Simulation summary

amorphous SiO2 with an areal fluorine density of 4.1 atoms/nm², etch step (*O)2SiF2 + HCl(g) → (*O)SiClF2 + *OH (HCl breaking the Si-O back bond; once the site has reacted with 1 HF), at the Si that starts bonded to F at 1.56, F at 1.57, O at 1.60 and O at 1.60 Å, whose 1.60 Å bond breaks, 1.45 nm² cell by RPBE//r2SCAN+rVV10 (remark: r2SCAN+rVV10 missed its lab check on barriers; one patch of a glass that a learned potential made; one site of one small amorphous model; the surface is metastable, as it has a lower form) → Ea (from the adsorbed state) 1.59 eV, transition state energy ETS referenced to the free reactants 1.63 eV, reverse activation barrier 1.26 eV, overall energy barrier (largest rise from any state to a later one) 1.63 eV